Compound & Case & Functional & Remark & Result \\
\hline
amorphous-phase InGaZnO$_4$ & In atom (neighbours O at 2.05, 2.10, 2.13, 2.15 and 2.25 Å; nearest metal Ga at 3.04 Å; 4.07 Å from the defect) at an O vacancy (charge +1; the missing O was bonded to 1 In, 1 Ga and 1 Zn; nearest metals In at 1.9 Å, Zn at 2.1 Å, Ga at 2.3 Å, In at 3.0 Å and In at 3.4 Å) & r2SCAN meta-GGA & not checked against measurements; a learned potential made the glass; it may ionize in a larger cell; this method's Ga and In couplings were 30 to 70% too small in two measured radicals; the isotropic part lacks core polarization; this form is never the stable one in HSE06 & isotropic hyperfine constant A$_{iso}$ of ¹¹⁵In 93.6 MHz; ¹¹⁵In HFCC (smallest-magnitude principal component) 92.4 MHz; ¹¹⁵In hyperfine coupling tensor principal component (intermediate in magnitude) 92.7 MHz; ¹¹⁵In hyperfine interaction along the principal axis of strongest coupling 95.7 MHz \\
a-SiO$_2$ slab with 4.1 surface OH per nm² & bis(ethylbenzene)molybdenum adsorbed on a full inhibitor layer of bis(dimethylamino)dimethylsilane (bound by SiMe2(NMe2)2 + H* → SiC4H12N* + C2H7N; 2.1 per nm²), A = 1.45 nm² per cell & transition-state theory on ωB97M-V//r2SCAN+rVV10 & not checked against measurements; one patch of a glass that a learned potential made; the slab has a lower form; with estimated vibrations & molecular desorption activation energy from the local Arrhenius slope at 250 °C 0.90 eV; lg(k$_{des}$/s⁻¹), molecular desorption, T = 150 °C 7.8; lg(k$_{des}$/s⁻¹), molecular desorption, T = 250 °C 9.8; lg(k$_{des}$/s⁻¹), molecular desorption, T = 350 °C 11.2 \\
amorphous HfO2 with 6.7 OH per nm² & reaction O-[C3H9Si]* + Hf(NMe2)4 → O-Hf(NMe2)3* + [C3H9Si]NMe2 (Hf(NMe2)4 = tetrakis(dimethylamido)hafnium) at a full inhibitor layer of methoxytrimethylsilane (bound by SiMe3(OMe) + H* → SiC3H9* + CH4O; 2.5 per nm²), 1.19 nm² cell & r2SCAN+rVV10 & not checked against measurements; an unconfirmed saddle; one patch of a glass that a learned potential made; other bonds change too & ΔE‡ relative to the separated reactants 0.83 eV; energy barrier with respect to the adsorbed state 1.72 eV \\
Sn at the (10-12)[1-210] symmetric tilt grain boundary in hcp Ru & one solute atom per 0.69 nm² & RPBE & the same calculation in r2SCAN missed its lab check & solute binding energy at the most stable site relative to a substitutional site in bulk Ru, negative if bound -0.50 eV \\